| Crystal | Case | Functional | Remark | Quadrupole coupling C_Q of ¹⁷O [MHz] |
|---|---|---|---|---|
| low-density amorphous structure of InGaZnO₄ at 5.53 grams per cubic centimetre | O atom (bonded to 1 Ga and 2 Zn; 1.96 Å from the defect) at interstitial H (charge +1; as a hydroxyl; nearest metals Zn at 2.5 Å, Ga at 2.5 Å, Zn at 2.5 Å, Ga at 2.7 Å and Zn at 3.0 Å) | HSE06 on r2SCAN geometries | such values missed their lab check; a learned potential made the glass | -3.58 |